Calculated properties

tetragonal GaPt4SnY4 (space group P4/m) by TPSS -> calculated band gap Eg 0.00 eV